When monoclinic Sc5Co intermetallic (space group C2/m) (+0.5% biaxial strain in the (001) plane) is calculated with vdW-DF, the calculated Eg is 0.00 eV.
We ran PET-OMat-S (machine-learned potential) on Mo2CuAl2Ga (space group I4/mmm) and found that its volume is 15.1 Å3/atom.
When orthorhombic SiSe2 (space group Ibam) (+3% biaxial strain in the (001) plane) is calculated with MACE-MPA-0+D3(BJ) (machine-learned potential), the total energy per atom referenced to zero strain is 5.065 meV/atom and the mean in-plane normal stress in the tension-positive convention is 0.836 GPa.
When tetragonal GdCoPb5 intermetallic (space group P4/mmm) is calculated with HSE06, the magnetization M is 1.28 μB/atom.
We ran WC on Cd4Ag4Bi3Sb (space group I4mm) and found that its calculated Eg is 0.00 eV.
When trigonal cobalt platinum palladium silicide CoPtPd2Si5 (space group P3m1) (+3% uniaxial strain along [0001]) is calculated with r2SCAN, the volume is 15.4 Å3/atom.
We ran r2SCAN+D3(BJ) on cinnabar-type HgSe (space group P3221) (+1.2% shear strain between [11-20] and [1-100]) and found that its optical transition energy (median) is 3.756 eV, its total energy per atom referenced to zero strain is 0.176 meV/atom and its shear stress σs is 0.179 GPa.
We ran HSE03 on orthorhombic CoGaAl2 intermetallic (space group Cmcm) and found that its near-Fermi-level density of states (DOS, window half-width ≈ 0.2 eV) is 0.254 states/eV per atom.
We ran PBEsol on trigonal strontium magnesium telluride SrMg2Te3 (space group P-3m1) and found that its aggregate shear-wave velocity VS is 2.295 km s⁻¹ and its elastic Debye temperature θD is 247.1 K.
We ran r2SCAN on rhombohedral Pb5STe4 (space group R-3m) and found that its ΔHf is -0.53 eV atom⁻¹.
We ran HSE12s+SOC on monoclinic La6GeTe3S2 (space group C2/m) (+1.2% uniaxial strain along [010]) and found that its calculated Eg is 0.00 eV.
When cubic palladium silicide Pd3Si (space group Pm-3m) (on the lattice of Ni3Si) is calculated with PBEsol, the compression modulus is 763 GPa.
When cubic IrRhZnGa intermetallic (space group F-43m) is calculated with LDA, the elastic constant C44 is 136.0 GPa, the Poisson's ratio νH in the Hill approximation is 0.305, the speed of sound (longitudinal, polycrystalline) is 5.415 km s⁻¹, the aggregate shear-wave velocity VS is 2.866 km s⁻¹ and the elastic Debye temperature θD is 404.7 K.
We ran r2SCAN on tetragonal barium mercury molybdenum oxide Ba2HgMoO6 (space group I4/m) and found that its electron effective mass is 0.39 m_0.
When monoclinic PtZrSe3Te (space group Pm) (on the lattice of HfZrSe3Te) is calculated with MS-B86bl, the calculated Eg is 0.00 eV.
When Cd4Zn2S3Te3 (space group Cm) (+1% biaxial strain in the (001) plane) is calculated with r2SCAN, the volume is 28.1 Å3/atom.